DFT results

We ran HSE06 hybrid DFT on hexagonal intermetallic Ca₃Ag (P-6m2, No. 187) and found that its theoretical E_g is 0.00 eV.